First-principles data

single silicon atom substituted into the rhodium lattice 4.3 Å beneath the (111) face | rev-vdW-DF2 (remark: this method missed its lab check on pure metals) | formation energy of substitutional Si on the Rh site (referenced to the elemental solids): -1.13 eV
single Ge-for-Ti substitution 4.7 Å under the terminating Si plane of C54 TiSi₂(111), axes a < b < c | r²SCAN+rVV10 on rescaled rev-vdW-DF2 geometries (remark: the same calculation in rev-vdW-DF2 missed its lab check on pure metals; the clean surface is partly reconstructed) | formation energy of substitutional Ge on the Ti site (referenced to the elemental solids): 4.73 eV
O_Mo in MoSi₂(101̄1) (hexagonal, Si termination, site depth 1.2 Å), O relaxes off the site | RPBE on rescaled rev-vdW-DF2 geometries (remark: the same calculation in rev-vdW-DF2 missed its lab check on pure metals) | O-for-Mo substitutional energy with μ(O) = E(H₂O, gas) − E(H₂, gas) and μ(Mo) = E(solid Mo) per atom: 1.18 eV | energy change on moving the impurity to this site from an equivalent site 4.6 Å below the surface: -2.40 eV